Computed values

We ran PBEsol on HSE06 geometries on a Si dangling bond (backed by two Ge and one Si) (charge -1; 0.3 Å into the Si0.75Ge0.25 from the Si0.75Ge0.25/SiO2 interface at the channel's lower face; nearest its centre are Si at 0.0 Å, Ge at 2.4 Å and Si at 2.4 Å) in a stack of HfO₂/SiO₂ on strained Si₀.₇₅Ge₀.₂₅(001) lattice-matched in plane to Si (remark: atoms' shifts narrowly missed their lab check; one small model of the interface; the alloy is an ordered stand-in) and found that its initial-state Si 2p binding-energy shift caused by the defect (one atom 0.0 Å from the defect's centre) is -0.90 eV, its initial-state Ge 2p binding-energy shift caused by the defect (mean over 2 atoms 2.4 Å from the defect's centre) is -0.40 eV, its initial-state Si 2p binding-energy shift caused by the defect (one atom 2.4 Å from the defect's centre) is -0.53 eV, its initial-state O 1s binding-energy shift caused by the defect (one atom 3.4 Å from the defect's centre, the lower in value of 2 sorts there) is -0.38 eV, its initial-state O 1s binding-energy shift caused by the defect (mean over 3 atoms 3.4 Å from the defect's centre, the higher in value of 2 sorts there) is -0.26 eV and its initial-state Si 2p binding-energy shift caused by the defect (one atom 3.4 Å from the defect's centre) is -0.18 eV.
When an O atom (bonded to 2 In and 1 Ga; to 2 In, 1 Ga and 1 Zn without the defect; 3.32 Å from the defect) at interstitial H (charge -1; as a hydroxyl; nearest metals Ga at 2.3 Å, In at 2.4 Å, Ga at 2.4 Å, Ga at 2.6 Å and In at 3.0 Å) in a-InGaZnO₄ is calculated with r²SCAN (remark: not checked against measurements; a learned potential made the glass; metals trap two of the electrons, and in HSE06 such forms are almost never as stable as charge +1; includes a lasting rearrangement of the glass; without the cell's charged background, about 0.2 eV higher per unit of positive charge; with the core hole its sign may differ), the initial-state O 1s binding-energy shift (relative to its element's mean in the defect-free film) is -0.20 eV and the initial-state O 1s binding-energy shift (relative to the same atom without the defect) is -0.50 eV.
When the gas-phase dissociative ionization e⁻ + HfCp(NMe2) → HfCp⁺ + NMe2 + 2 e⁻ is calculated with r²SCAN-D4//ωB97X-D3(BJ) (remark: not checked against measurements; a ground state's spin is unsure), the thermochemical threshold energy at 0 K is 9.66 eV.
We ran r²SCAN+rVV10//rev-vdW-DF2 on the reaction Ru(cymene)(tmm)* → Ru(cyclo[C(CH(CH3)2)CHCHC(CH2)CHCH])(tmm)* + H* on Ru(0001) precovered with 5.0 H per nm² (1.59 nm² cell, cymene: p-cymene, tmm: trimethylenemethane) (remark: the same calculation in rev-vdW-DF2 missed its lab check on clean surfaces' barriers; the search may have missed a lower arrangement of the layer) and found that its activation barrier from the adsorbed reactant is 0.27 eV and its energy of the transition state less that on the clean surface, both relative to the gas is 0.11 eV.